Calculated properties

amorphous InGaZnO4 of low density (4.75 g/cm³), O atom (bonded to 3 In and 1 Zn; 2.64 Å from the defect) at an O vacancy holding one H (charge +1; as H on metal; the missing O was bonded to 3 In; nearest metals In at 2.0 Å, In at 2.2 Å, In at 2.3 Å, Ga at 3.2 Å and Zn at 3.6 Å) by LAK on r²SCAN geometries (remark: such values missed their lab check; a learned potential made the glass) → NQCC C_Q for ¹⁷O -1.86 MHz